Calculations on the reaction N-H* + MoO2Cl2 → N-MoO2Cl* + HCl at a full inhibitor layer of butylamine (bound by BuNH2 → C4H11N*; 1.7 per nm²), less one molecule per cell, on a-Si₃N₄ with 4.3 NH₂/nm² and 4.3 NH/nm² (1.16 nm² cell) with r²SCAN+rVV10 (remark: not checked against measurements; from a constrained structure, not a true saddle; its edge-sharing tetrahedra may be unusually reactive; one patch of a glass that a learned potential made; the products lie above the transition state; the slab has a lower form) yield an energy of the transition state with respect to the separated reactants of -1.10 eV.

Calculations on the reaction HfCp(NMe2)3 → Hf(C5H5)(NMe2)2* + NMe2* (HfCp(NMe2)3 = (cyclopentadienyl)tris(dimethylamido)hafnium) at a full inhibitor layer of diethyl sulfide (bound by Et2S → C4H9S* + ½ H2; 2.7 per nm²) on bare Cu(111) (1.48 nm² cell) with optB88-vdW//r²SCAN+rVV10 (remark: not checked against measurements; the inhibitors move aside, over an unknown barrier) yield an energy of the transition state with respect to the separated reactants of 1.71 eV, an activation energy E_a referenced to the adsorbed state of 2.66 eV, an E_TS(inhibited) − E_TS(uninhibited), each at its best site of 2.11 eV and an E(adsorbed products) − E(separated reactants) of 1.51 eV.

With rev-vdW-DF2 on r²SCAN+rVV10 geometries, we obtain for the reaction Ti-O + H2O → Ti-OH + H-O of one molecule with one Ti-O bond in SrTiO₃ with an amorphous structure (at one 1.87 Å bond picked as typical, with the attacked Ti bonded to 4 O, and the leaving O to 2 Ti and 2 Sr at angles of 89°, 91° and 136° to the bond) (remark: barely checked against measurements; a learned potential made the glass; other bonds change too; probably about 0.2 eV too low, to judge by coupled cluster on molecules; the search is unsure in glasses with a metal; leaves out any barrier to the bond's final parting; a higher saddle may lie on the way) a ΔE‡ (relative to the separated gas molecule and glass) of 0.61 eV.

With PBE0-D3(BJ) on r²SCAN+rVV10 geometries, we obtain for the reaction Si-O + HCl → Si-Cl + H-O of one molecule with one Si-O bond in amorphous silicon oxycarbide with 9% C and no H (modelled as Si42C10O64) (mean over 3 typical bonds) (remark: barely checked against measurements; the glass is a bond-switching model; probably about 0.2 eV too low, to judge by coupled cluster on molecules; at some sites the attacked bond doesn't fully break) a ΔE‡ (relative to the separated gas molecule and glass) of 1.62 eV and an E_a (from the molecule's lowest state next to the bond) of 1.63 eV.

Calculations on the reaction SiH2(g) + H* → SiH3* (insertion in a surface bond) at a surface Si atom on H-passivated 4H-SiC(11-20) (1.07 nm² cell) with r²SCAN+rVV10 (remark: not checked against measurements; a structure isn't fully relaxed) yield an E_TS − E(separated reactants) of -1.02 eV.

Calculations on the reaction Mo(cht)(CO)3 → Mo(cht)(CO)2* + CO* (Mo(cht)(CO)3 = tricarbonyl(cycloheptatriene)molybdenum) on clean W(110) (1.13 nm² cell) with optB88-vdW//r²SCAN+rVV10 (remark: r2SCAN+rVV10 missed its lab check on barriers) yield an energy of the transition state with respect to the separated reactants of -4.82 eV.

With rev-vdW-DF2//r²SCAN+rVV10, we obtain for the reaction MoO2Cl2 → MoO2Cl2* (between the inhibitors) at a full inhibitor layer of ethanol (bound by EtOH → C2H5O* + ½ H2; 5.7 per nm²), less one molecule per cell, on clean Ru(0001) (1.57 nm² cell) (remark: not checked against measurements; the inhibitors move aside, over an unknown barrier; the top may be a constrained point on the way into the layer) an energy of the transition state with respect to the separated reactants of -0.58 eV.

Calculations on the reaction HfCl4 → HfCl4* (between the inhibitors) at a full inhibitor layer of (dimethylamino)trimethylsilane (bound by SiMe3(NMe2) + H* → SiC3H9* + C2H7N; 3.4 per nm²), less one molecule per cell, on amorphous InGaZnO4 with 6.9 OH per nm² (1.16 nm² cell) with r²SCAN+rVV10 (remark: not checked against measurements; one patch of a glass that a learned potential made; the slab has a lower form; the top may be a constrained point on the way into the layer) yield an energy of the transition state with respect to the separated reactants of -0.26 eV and an activation energy E_a referenced to the adsorbed state of 0.25 eV.

Calculations on the reaction AcOH → C2H3O2* + H* (by C-H scission; AcOH = acetic acid) on bare Mo(110) (1.12 nm² cell) with r²SCAN+rVV10 (remark: this method missed its lab check on barriers) yield an energy of the transition state with respect to the separated reactants of -1.24 eV.

Calculations on the reaction Ru(tmm)(CO)3 → Ru(tmm)(CO)2* + CO* (Ru(tmm)(CO)3 = tricarbonyl(trimethylenemethane)ruthenium) at a full inhibitor layer of aniline (bound by aniline → C6H6N* + H*; 4.5 per nm²), less one molecule per cell, on bare C54-phase TiSi₂(001) (1.57 nm² cell) with rev-vdW-DF2//r²SCAN+rVV10 (remark: not checked against measurements; a spectator ligand has slipped on or left its metal; from a constrained structure, not a true saddle; other bonds change too; the inhibitors move aside, over an unknown barrier; the slab has a lower form; the top may be a constrained point on the way into the layer) yield an energy of the transition state with respect to the separated reactants of 0.78 eV, an activation energy E_a referenced to the adsorbed state of 1.35 eV and an E_TS(inhibited) − E_TS(uninhibited), each at its best site of 3.04 eV.

With r²SCAN on r²SCAN+rVV10 geometries, we obtain for the reaction Al-O + H2S → Al-SH + H-O of one molecule with one Al-O bond in Al₂O₃ with an amorphous structure (at one 1.77 Å bond picked for a low transition state, with the attacked Al bonded to 4 O, and the leaving O to 3 Al at angles of 91° and 138° to the bond) (remark: barely checked against measurements; a learned potential made the glass; other bonds change too; probably about 0.2 eV too low, to judge by coupled cluster on molecules; the search is unsure in glasses with a metal; the attacked bond doesn't fully break) a ΔE‡ (relative to the separated gas molecule and glass) of 1.25 eV and an E_a (from the molecule's lowest state next to the bond) of 0.36 eV.

Calculations on the reaction O-H* + Ru(EtCp)2 → O-Ru(EtCp)* + EtCpH (Ru(EtCp)2 = bis(ethylcyclopentadienyl)ruthenium) at a full inhibitor layer of (dimethylamino)trimethylsilane (bound by SiMe3(NMe2) + H* → SiC3H9* + C2H7N; 2.5 per nm²) on disordered RuO₂ adlayer on Ru(0001) with surface OH coverage of 3.8 per nm² (model of native RuOx on Ru) (1.57 nm² cell) with r²SCAN+rVV10 (remark: not checked against measurements; a lower path may exist; a surface atom is drawn up, over an unknown barrier; an unconfirmed saddle; one patch of a glass that a learned potential made) yield an energy of the transition state with respect to the separated reactants of 2.72 eV, an activation energy E_a referenced to the adsorbed state of 3.43 eV and an E_TS(inhibited) − E_TS(uninhibited), each at its best site of 2.44 eV.

With rev-vdW-DF2 on r²SCAN+rVV10 geometries, we obtain for the reaction Hf-O + H2 → Hf-H + H-O of one molecule with one Hf-O bond in HfO₂ with an amorphous structure (mean over 3 typical bonds) (remark: barely checked against measurements; a learned potential made the glass; probably about 0.2 eV too low, to judge by coupled cluster on molecules; the search is unsure in glasses with a metal; at some sites the attacked bond doesn't fully break; at some sites a higher saddle may lie on the way) a ΔE‡ (relative to the separated gas molecule and glass) of 2.34 eV.

Calculations on the reaction NH3(g) → NH2* + H* (dissociative adsorption; NH2 goes to the Ga atom and H to the N atom) at two bonded surface atoms (bare Ga and bare N) on unpassivated clean Al₀.₂₅Ga₀.₇₅N(10-10) surface (1.29 nm² cell) with RPBE//r²SCAN+rVV10 (remark: r2SCAN+rVV10 missed its lab check on barriers; one random arrangement of the alloy) yield an E_TS − E(separated reactants) of -0.26 eV and an activation energy of the reverse reaction of 1.28 eV.

With optB88-vdW//r²SCAN+rVV10, we obtain for the reaction [C5H9O2]* + Ru(EtCp)2 → EtCp* + [C5H9O2]Ru(EtCp)* (Ru(EtCp)2 = bis(ethylcyclopentadienyl)ruthenium) at a full inhibitor layer of pivalic acid (bound by tBuCOOH → C5H9O2* + ½ H2; 3.9 per nm²) on clean TiN (100) facet (1.78 nm² cell) (remark: not checked against measurements; from a constrained structure, not a true saddle; the reference layer relaxed to a lower form) an energy of the transition state with respect to the separated reactants of 9.61 eV.

Calculations on the reaction O-H* + BCl3 → O-BCl2* + HCl (first ligand exchange) on hydroxylated α-cristobalite SiO₂(101) with 4.9 single silanols per nm² (1.63 nm² cell) with rev-vdW-DF2//r²SCAN+rVV10 (remark: r2SCAN+rVV10 missed its lab check on barriers; a lower path may exist; other bonds change too) yield an E_TS − E(separated reactants) of -0.23 eV and a reverse barrier height with respect to the products in their adsorbed state of 0.75 eV.

With rev-vdW-DF2 on r²SCAN+rVV10 geometries, we obtain for the reaction Si-C + H2 → Si-H + H-C of one molecule with one Si-C bond in amorphous hydrogenated silicon carbide (a-SiC:H) containing 42 at.% hydrogen (Si₄₀C₄₄H₆₀ model) (at one 1.89 Å bond picked as typical, with the attacked Si bonded to 4 C, and the leaving C to 2 H and 2 Si at angles of 105°, 107° and 115° to the bond) (remark: barely checked against measurements; the glass is a bond-switching model; probably about 0.2 eV too low, to judge by coupled cluster on molecules; the highest of 2 saddles) a ΔE‡ (relative to the separated gas molecule and glass) of 2.83 eV and an E_a (from the molecule's lowest state next to the bond) of 2.86 eV.

Calculations on the reaction O-H* + Ru(cymene)(chd) → O-Ru(chd)(cymene·H)* (Ru(cymene)(chd) = (1,3-cyclohexadiene)(p-cymene)ruthenium) on a-WO₃ with 4.1 OH/nm² (W native oxide model) (1.46 nm² cell) with HSE06-D3(BJ)//r²SCAN+rVV10 (remark: r2SCAN+rVV10 missed its lab check on barriers; a lower path may exist; its electronic state is in doubt; one patch of a glass that a learned potential made) yield an energy of the transition state with respect to the separated reactants of 0.80 eV.

With PBE0-D3(BJ) on r²SCAN+rVV10 geometries, we obtain for the reaction Si-CH3 + H2 → Si-H + CH4 of one molecule with one Si-CH3 bond in hydrogenated amorphous SiCN with 39 atomic percent hydrogen (simulated as Si₃₆N₂₂C₂₈H₅₄) (at one 1.87 Å bond picked for a low transition state, with the attacked Si bonded to 2 N and 2 C, and the leaving C to 3 H and 1 Si at angles of 109°, 110° and 114° to the bond) (remark: barely checked against measurements; the glass is a bond-switching model; other bonds change too; probably about 0.2 eV too low, to judge by coupled cluster on molecules) a ΔE‡ (relative to the separated gas molecule and glass) of 2.56 eV and an E_a (from the molecule's lowest state next to the bond) of 2.68 eV.

Calculations on the reaction Hf(NO3)4 → Hf(NO3)3* + NO3* on hydroxylated m-ZrO₂(-111) with 4.5 bridging OH/nm² (1.33 nm² cell) with HSE06-D3(BJ)//r²SCAN+rVV10 (remark: r2SCAN+rVV10 missed its lab check on barriers; a higher saddle may lie on the way) yield an energy of the transition state with respect to the separated reactants of -3.15 eV.

Calculations on the reaction SiH2(g) + H* → SiH3* (insertion in a surface bond) at a surface Ga atom on H-covered (0001) surface of GaN (H on three top atoms in four, 1.05 nm² cell) with HSE06-D3(BJ)//r²SCAN+rVV10 (remark: not checked against measurements; a structure isn't fully relaxed) yield an E_TS − E(separated reactants) of -1.52 eV.

Calculations on the reaction Al-O + H2O → Al-OH + H-O of one molecule with one Al-O bond in amorphous Zr2Al2O7 (mean over 3 typical bonds) with r²SCAN on r²SCAN+rVV10 geometries (remark: barely checked against measurements; a learned potential made the glass; probably about 0.2 eV too low, to judge by coupled cluster on molecules; the search is unsure in glasses with a metal; many such bonds gave no path; at some sites the attacked bond doesn't fully break; at some sites a higher saddle may lie on the way) yield a ΔE‡ (relative to the separated gas molecule and glass) of 1.55 eV.

With HSE06-D3(BJ)//r²SCAN+rVV10, we obtain for the reaction [C4H9O3P]H* + HfCl4 → [C4H9O3P]HfCl3* + HCl at a full inhibitor layer of butylphosphonic acid (bound by BuPO3H2 + OH* → PC4H10O3* + H2O; 3.4 per nm²) on amorphous MoO₃ with an OH density of 4.1 nm⁻², as a model of native Mo oxide (1.46 nm² cell) (remark: not checked against measurements; from a constrained structure, not a true saddle; one patch of a glass that a learned potential made) an energy of the transition state with respect to the separated reactants of -0.99 eV.

Calculations on the reaction O-[C3H9Si]* + MoO2Cl2 → O-MoOCl2(O[C3H9Si])* at a full inhibitor layer of (dimethylamino)trimethylsilane (bound by SiMe3(NMe2) + H* → SiC3H9* + C2H7N; 3.9 per nm²), less one molecule per cell, on amorphous Ta₂O₅ with 4.7×10¹⁴ OH/cm² (1.27 nm² cell) with rev-vdW-DF2//r²SCAN+rVV10 (remark: not checked against measurements; one patch of a glass that a learned potential made; the slab has a lower form) yield an energy of the transition state with respect to the separated reactants of 1.30 eV, an activation energy E_a referenced to the adsorbed state of 1.90 eV and an E(adsorbed products) − E(separated reactants) of -0.25 eV.

With HSE06-D3(BJ)//r²SCAN+rVV10, we obtain for the reaction Ru(tmm)(CO)3 → Ru(tmm)(CO)2* + CO (Ru(tmm)(CO)3 = tricarbonyl(trimethylenemethane)ruthenium) at a full inhibitor layer of aniline (bound by aniline + OH* → C6H6N* + H2O; 2.7 per nm²), less one molecule per cell, on amorphous TiO2 with 4.1 OH per nm² (1.46 nm² cell) (remark: not checked against measurements; an unconfirmed saddle; one patch of a glass that a learned potential made) an energy of the transition state with respect to the separated reactants of 0.75 eV, an activation energy E_a referenced to the adsorbed state of 1.60 eV and an E_TS(inhibited) − E_TS(uninhibited), each at its best site of -0.05 eV.

Calculations on the reaction Cl* + Si2H6 → H* + SiH2(SiH3)Cl on dimerized (100) face of Si₀.₅Ge₀.₅ (2×1 reconstruction, every dimer atom singly Cl-terminated) (1.22 nm² cell) with rev-vdW-DF2//r²SCAN+rVV10 (remark: r2SCAN+rVV10 missed its lab check on barriers; a lower path may exist; one random arrangement of the alloy) yield an energy of the transition state with respect to the separated reactants of 1.10 eV.

With PBE0-D3(BJ) on r²SCAN+rVV10 geometries, we obtain for the reaction Ca-O + H2O → Ca-OH + H-O of one molecule with one Ca-O bond in CaMgSi₂O₆ with an amorphous structure (lowest found in a search over such bonds) (remark: barely checked against measurements; a learned potential made the glass; probably about 0.2 eV too low, to judge by coupled cluster on molecules; the search is unsure in glasses with a metal; the molecule may have easier ways to react) a ΔE‡ (relative to the separated gas molecule and glass) of -0.47 eV.

Calculations on the reaction O-H* + MoCl5 → O-MoCl4* + HCl at a full inhibitor layer of (dimethylamino)trimethylsilane (bound by SiMe3(NMe2) + H* → SiC3H9* + C2H7N; 2.5 per nm²), less one molecule per cell, on amorphous Si₂N₂O with surface coverages of 1.7 nm⁻² for NH₂, 3.4 nm⁻² for OH and 3.4 nm⁻² for NH (1.18 nm² cell) with HSE06-D3(BJ)//r²SCAN+rVV10 (remark: not checked against measurements; an unconfirmed saddle; its edge-sharing tetrahedra may be unusually reactive; one patch of a glass that a learned potential made; the slab has a lower form) yield an energy of the transition state with respect to the separated reactants of -0.34 eV and an E_TS(inhibited) − E_TS(uninhibited), each at its best site of 0.74 eV.

With rev-vdW-DF2 on r²SCAN+rVV10 geometries, we obtain for the reaction Mg-O + H2O → Mg-OH + H-O of one molecule with one Mg-O bond in MgSiO₃ with an amorphous structure (at one 1.97 Å bond picked for a low transition state and for a low product, with the attacked Mg bonded to 4 O, and the leaving O to 1 Si and 2 Mg at angles of 91° and 141° to the bond) (remark: barely checked against measurements; a learned potential made the glass; other bonds change too; probably about 0.2 eV too low, to judge by coupled cluster on molecules; the search is unsure in glasses with a metal; the attacked bond doesn't fully break; a higher saddle may lie on the way) a ΔE‡ (relative to the separated gas molecule and glass) of -0.45 eV and an E_a (from the molecule's lowest state next to the bond) of 0.92 eV.

With rev-vdW-DF2 on r²SCAN+rVV10 geometries, we obtain for the reaction Al-O + H2O → Al-OH + H-O of one molecule with one Al-O bond in HfAl₂O₅ with an amorphous structure (at one 1.77 Å bond picked as typical, with the attacked Al bonded to 4 O, and the leaving O to 2 Al and 1 Hf at angles of 113° and 142° to the bond) (remark: barely checked against measurements; a learned potential made the glass; other bonds change too; probably about 0.2 eV too low, to judge by coupled cluster on molecules; the search is unsure in glasses with a metal; the attacked bond doesn't fully break; a higher saddle may lie on the way) a ΔE‡ (relative to the separated gas molecule and glass) of 1.27 eV.

Calculations on the reaction Hf-O + H2O → Hf-OH + H-O of one molecule with one Hf-O bond in Hf₂Si₂O₅N₂ with an amorphous structure (at one 1.89 Å bond picked as typical, with the attacked Hf bonded to 3 O and 2 N, and the leaving O to 1 Si and 1 Hf at an angle of 157° to the bond) with PBE0-D3(BJ) on r²SCAN+rVV10 geometries (remark: barely checked against measurements; a learned potential made the glass; probably about 0.2 eV too low, to judge by coupled cluster on molecules; the search is unsure in glasses with a metal; the attacked bond doesn't fully break) yield a ΔE‡ (relative to the separated gas molecule and glass) of 1.08 eV and an E_a (from the molecule's lowest state next to the bond) of 1.47 eV.

With r²SCAN+rVV10, we obtain for the reaction Si-O + HBr → Si-Br + H-O of one molecule with one Si-O bond in porous methylated silica glass (SiCOH) containing two CH3 groups per three Si (modeled by Si₂₇C₁₈O₄₅H₅₄) (mean over 3 typical bonds) (remark: barely checked against measurements; the glass is a bond-switching model; probably about 0.2 eV too low, to judge by coupled cluster on molecules) a ΔE‡ (relative to the separated gas molecule and glass) of 1.18 eV and an E_a (from the molecule's lowest state next to the bond) of 1.53 eV.